Crystal & Case & Method & Remark & Vacuum level offset between the modified and unmodified surfaces (modified minus unmodified), referenced to the bulk-like region of the slab [eV] \\
\hline
monolayer H-terminated Si(111) (one H per top Si atom) after adsorbing 0.9 HF molecules per nm² & A = 1.15 nm² per surface cell & HSE06//r2SCAN+rVV10 & a rebuilt layer, which a real surface needn't reach; r2SCAN+rVV10 missed its lab check on level shifts & 0.41 \\
rearranged F-containing amorphous HfO$_{2}$ after replacement of 3.3 O/nm² with 2 F each & A = 1.20 nm² per surface cell & HSE06//r2SCAN+rVV10 & a rebuilt layer, which a real surface needn't reach; one patch of a glass that a learned potential made; the slab may be too thin & 0.56 \\